Computed values

PBEsol run on FeCd2Ag (P4/mmm), +3% biaxial strain in the (001) plane finished: near-Fermi-level density of states (DOS, window half-width ≈ 0.2 eV) = 0.581 states/eV per atom, average Fermi velocity = 5.088 10⁵ m/s, degree of spin polarisation around EF = -44.77 %, maximum local spin moment = 2.666 Bohr magnetons, E(ε) − E(0) = 4.414 meV/atom, ⟨σ∥⟩ (tension positive) = 1.475 GPa
PET-OMAD-S (machine-learned potential) run on alpha-quartz GeO2 (P3121) finished: softest optical mode frequency at q = 0 (negative if unstable) = 113.5 1/cm